ZnAl<sub>2</sub>SiAs<sub>4</sub> [I-42m, #121]; GGA-PBEsol; direction-averaged hole mass m<sub>h</sub> (harmonic mean): 0.209 m0; Hill shear modulus: 41.29 GPa; Hill-averaged Young's modulus: 104.4 GPa; C11: 111.2 GPa; C12: 54.02 GPa; C13: 55.39 GPa
zinc metatitanate [Cmc2<sub>1</sub>, #36]; r²SCAN; direction-averaged hole mass m<sub>h</sub> (harmonic mean): 1.828 m0